Calculated properties

Compound; Case; Theory; Remark; E_4 + E_2 − EN (adsorbed clusters, N the total number of atoms) [eV]
6-atom Pd cluster on α-cristobalite SiO₂(101) with 4.9 F per 100 Å²; lowest-energy isomer identified, without surface reaction; r2SCAN+rVV10; "this method missed its lab check; includes a change of depth between the clusters"; 2.97